According to PBEsol, Sn4IrCo3Mg4 (I-42m) has an excess enthalpy over a mechanical mixture of P4/nmm MgCoSn and P4/nmm MgIrSn of 3.267 meV/atom and a ν (Hill average) of 0.356.